Computed values

crystal & symmetry & case & method & remark & result \\
\hline
NiZnAl$_4$ intermetallic & I4$_1$/amd & (110) face, 8.2 Å thin film & LDA & - & work function Φ 4.53 eV \\
Fe$_6$Ga intermetallic & R-3m & (0001) face, 11.4 Å thin film & r²SCAN & - & nearest-neighbor distance averaged over all atoms 2.439 angstrom; film thickness (nucleus to nucleus) 10.73 angstrom; shortest nearest-neighbor distance 2.409 angstrom \\
mercury arsenide HgAs$_2$ & P-3m1 & (11-20) face, 7.4 Å thin film & PBEsol & - & nearest-neighbor distance averaged over all atoms 2.588 angstrom; film thickness (nucleus to nucleus) 6.447 angstrom; shortest nearest-neighbor distance 2.459 angstrom \\
Si2GeSn & R3m & - & r²SCAN & - & unit-cell edge length a 4.090 angstrom; c 40.19 angstrom \\
MgSc2HfN4 & P2/m & neutral Hf vacancy, 32-atom cell, from the pure elements & HSE06 & doubtful: it includes the strain energy of another functional's geometry & ΔE$_f$ 13.36 eV \\
Hf$_6$ReW$_2$Pt$_3$ intermetallic & Cmmm & - & PBEsol & - & bulk modulus B 200 GPa \\
MnRuIrGa intermetallic & R3m & neutral missing Mn atom (V$_{Mn}$), periodic cell with 32 atoms & PBEsol & - & electronic density of states near the Fermi level (within about 0.4 eV) 0.561 states/eV per atom; electron spin polarization in an energy window around E$_F$ 9.17 %; total spin moment per cell 2.912 Bohr magnetons; highest spin magnetic moment among all atomic sites 2.857 Bohr magnetons \\
Ti$_3$Nb$_2$Al$_2$ intermetallic & R-3m & (0001) face, 6.7 Å thin film & GAM & - & work function Φ 3.09 eV \\
vanadium chromium sulfide V$_2$CrS$_6$ & C2/m & - & HSE06+D3(BJ) & - & calculated E$_g$ 0.00 eV \\
monoclinic Pt$_3$Si & - & Pb atom occupying a Si lattice site (Pb$_{Si}$), 1 out of 8 & PET-OMAD-S (machine-learned potential) & - & ΔE$_{sub}$ 2.73 eV \\
Y$_3$ScPt$_4$Ag$_4$ intermetallic & Cm & - & HSE12+SOC & - & electronic density of states near the Fermi level (within about 0.4 eV) 0.367 states/eV per atom \\
AuBi2As & - & (11-20) film, about 10 Å thick (on the ordered crystal's own axes), with Ag for the outermost Au & HSE06 & - & electronic density of states near the Fermi level (within about 0.2 eV) 0.331 states/eV per atom \\
nickel orthosilicate spinel & - & Li atom occupying a Si lattice site (Li$_{Si}$), 1 out of 4 & HISS & - & calculated largest E$_g$ near the Fermi energy 2.347 eV; calculated ε(lowest unoccupied) − ε(highest occupied) 0.000 eV; total spin moment per cell 13 Bohr magnetons; highest spin magnetic moment among all atomic sites 1.739 Bohr magnetons \\
CoPd$_3$Ni$_4$ intermetallic & I4/mmm & - & EAM (force field) & without LO-TO splitting & highest optical phonon frequency at Γ 266 cm⁻¹ \\
Ca$_2$H$_3$Cl & P-3m1 & - & r²SCAN & - & bulk modulus B 48 GPa \\
cesium calcium cadmium iodide Cs$_2$CaCdI$_6$ & P-3m1 & (10-10) face, 7.1 Å thin film & LDA & - & IP 5.69 eV \\